beta-GaHO2 (Pmn21, no. 31) / r2SCAN meta-GGA / hot-electron cooling rate via polar phonon emission 15.730 eV/ps / hot-electron polar optical phonon emission time 4.7 fs / hot-electron effective mass 0.327 m_0 / Pekar factor 1/ε∞ − 1/ε_0 for hot-carrier cooling 0.1894
NaIrS2 (R3m) / r2SCAN meta-GGA / hot-electron cooling rate via polar phonon emission 0.734 eV/ps / hot-electron polar optical phonon emission time 25.0 fs / hot-electron effective mass 0.416 m_0 / Fröhlich cooling rate of a hot hole 1.256 eV/ps / hot-hole Fröhlich scattering time for phonon emission 14.5 fs / effective mass of hot holes 1.117 m_0
HInO2 (Pmn21, no. 31) / r2SCAN meta-GGA / hot-electron cooling rate via polar phonon emission 9.828 eV/ps / hot-electron polar optical phonon emission time 6.2 fs / hot-electron effective mass 0.279 m_0 / Pekar factor 1/ε∞ − 1/ε_0 for hot-carrier cooling 0.1623
Ba2NSbSr (Cmcm, no. 63) / r2SCAN+rVV10 / hot-electron cooling rate via polar phonon emission 2.698 eV/ps / hot-electron polar optical phonon emission time 9.4 fs / hot-electron effective mass 0.535 m_0 / Fröhlich cooling rate of a hot hole 2.213 eV/ps / hot-hole Fröhlich scattering time for phonon emission 11.4 fs / effective mass of hot holes 0.382 m_0